Calculated properties

Crystal & Symmetry & Case & Theory & Remark & Result \\
\hline
Ca2MgAg4Ga3 & P-4m2, No. 115 & - & PET-OMat-S (machine-learned potential) & doubtful: it relaxed to a cell whose proportions differ from the given one's by over 8% & lowest optical phonon frequency at Γ (imaginary shown as negative) 43.10 1/cm \\
Sr3Mg2Ag2Bi4 & P-3m1 & - & GGA-PBEsol & - & volume 30 Å³ per atom \\
CaCuO2 & P2_1/m, No. 11 & - & GGA-PBEsol & - & volume 12 Å³ per atom \\
C6Cl4S4 & P21/c & +2.4% uniaxial strain along [001] & vdW-DF-cx & - & m_h* (harmonic average over directions) 2.961 m₀ \\
Cu2NiSn & P4/nmm, No. 129 & keeping the Ag2NiSn lattice & GGA-PBEsol & - & average nearest-neighbour interatomic distance 2.744 Å; average distance from the Cu site to its first coordination shell 2.900 Å \\
InAl4P4As & I-4, No. 82 & keeping the GaAl4P4As lattice & HSE06 hybrid DFT & - & computed band gap 2.2 eV \\
Y2CuZn4Ga3 & P-4m2, No. 115 & biaxial ε_∥ = +1%, (100) plane & r2SCAN+SOC & - & volume 18 Å³ per atom \\
BiGa2AlN4 & Ama2, No. 40 & - & HSE06 hybrid DFT & - & computed band gap 0.9 eV \\
Hf2Mn3Ga & R-3m, No. 166 & - & GGA-PBEsol & - & volume 14 Å³ per atom \\
WMoSe6 & P3m1 & - & r2SCAN meta-GGA & - & formation energy from the elements 0.1 eV per atom \\
Ga7P2As4Sb & R3m, No. 160 & - & r2SCAN meta-GGA & doubtful: the gap is so narrow that the bands may be inverted & average electron effective mass 0.09 m₀ \\
C8H10N2O6 & P1, No. 1 & - & DFT-LDA & doubtful: it includes the strain energy of another functional's geometry & formation energy from the elements -0.6 eV per atom \\
VWZn & P3m1, No. 156 & biaxial ε_∥ = -1%, (11-20) plane & GGA-PBEsol & - & computed band gap 0.0 eV \\
CsRb2CoO4 & I-4m2, No. 119 & - & vdW-DF2 & - & maximum local spin moment 1.900 μB \\
BeHg2SSe2 & Cmc2_1, No. 36 & - & HSE06 hybrid DFT & doubtful: it includes the strain energy of another functional's geometry & formation energy from the elements -0.5 eV per atom \\
Cd2CrAl3O8 & R-3m, No. 166 & - & PBEsol+DMFT & - & largest long-lived d-shell local moment in the paramagnetic state 2.972 μB; largest equal-time local magnetic moment of any d shell 3.102 μB \\
Hf2Sn3Se10 & P-3m1, No. 164 & - & MS-B86bl & - & computed band gap 0.7 eV \\
Nb5Au2 & I4/mmm, No. 139 & - & PET-OMat-S (machine-learned potential) & without LO-TO splitting & highest-frequency Γ mode without LO–TO splitting 209 1/cm \\
CI3F & Pnma, No. 62 & - & PBEsol+D3(BJ) & doubtful & m_h* (harmonic average over directions) 0.939 m₀ \\
BaHfAsPO8 & Cm, No. 8 & under biaxial strain of +2.4% in the (100) plane, other dimensions fixed & HSE06+BSE & - & binding energy of the first direct exciton 1.556 eV; energy of the first bright exciton 4.768 eV; BSE refractive index at 589 nm 1.796 \\
Ca2PbCl6 & P-31c, No. 163 & - & HSE06+D3 & - & computed band gap 5.3 eV \\
Sn3SiC & Ima2, No. 46 & under an applied pressure of 1 GPa & r2SCAN meta-GGA & - & computed band gap 0.0 eV \\
ZrW2PtS8 & P3m1 & - & r2SCAN+rVV10 & - & calculated density 6.484 g/cm^3; average nearest-neighbour interatomic distance 2.446 Å; lattice parameter a 3.434 Å; lattice constant c 22.83 Å; average W-site bond length (6 nearest neighbors) 2.449 Å \\
Ca3MgMo4O16 & C2, No. 5 & - & rSCAN & - & computed lowest direct bandgap 3.119 eV \\
MgPb3Sn2S6 & P3m1, No. 156 & - & SevenNet-0 (machine-learned potential) & - & volume 25 Å³ per atom \\
RbErS2 & R-3m & - & LDA (VWN) & - & net spin moment 0.8 μB/atom \\
Heusler MnCo2Ge & - & biaxial ε_∥ = -2%, (111) plane & GGA-PBEsol & - & volume 11 Å³ per atom \\
ScInAl2N4 & Cmmm, No. 65 & under an applied pressure of 3 GPa & DD-r2SCANH & - & computed lowest direct bandgap 4.186 eV \\
Hf2NbTe6 & P-31m, No. 162 & P-31m configuration, 33% heteroatomic pairs & HSE06+D3(BJ) & - & density of states within about 0.4 eV of the Fermi energy 0.315 states/eV per atom \\
CaLaIr3Rh & R-3m, No. 166 & - & PET-MAD-S 1.6 (machine-learned potential) & - & elastic stiffness constant C44 49.27 GPa; Poisson's ratio (Hill) 0.349; v_L (polycrystal) 4.175 km s⁻¹; v_t (polycrystal) 2.008 km s⁻¹; θ_D from the mean sound velocity 254.4 K \\
In2Ga2NAs3 & P3m1, No. 156 & - & r2SCAN meta-GGA & - & density of states within about 0.2 eV of the Fermi energy 0.123 states/eV per atom \\
CaRuFeP2 & I-4m2 & - & r2SCAN+SOC & - & density of states within about 0.2 eV of the Fermi energy 0.350 states/eV per atom \\